amorphous MoO3 with 4.1 OH per nm² (a model of molybdenum's native oxide) versus amorphous HfO2 with 6.7 OH per nm², initial uptake of MoO2Cl2 after the inhibitor 3-hexyne (100 Pa; a full layer wherever it stays), precursor at 10 Pa; transition-state theory on optB88-vdW//r2SCAN+rVV10 (no better than guessing on published processes) (remark: r2SCAN+rVV10 missed its lab check on sticking probabilities; first steps on ideal surfaces, not a film's selectivity; one patch of a glass that a learned potential made; the limits are for a further step that takes 1 s or no time; this approach missed its lab check on selectivity; uptake on oxidised Mo is rough); lower limit of log10 of the uptake rate on oxidised Mo over that on HfO2 (400 °C): -5.2; lower limit of log10 of the uptake rate on oxidised Mo over that on HfO2 (550 °C): -4.9; upper limit of log10 of the uptake rate on oxidised Mo over that on HfO2 (400 °C): -2.0; upper limit of log10 of the uptake rate on oxidised Mo over that on HfO2 (550 °C): -2.3